DFT results

PBEsol+U+V (U and V by linear response) gives Mg$_{6}$Ni$_{3}$Fe$_{2}$O$_{12}$ (C2) (element: Fe) a largest magnetic moment on any atom calculated with PBEsol+U+V of 3.94 Bohr magnetons.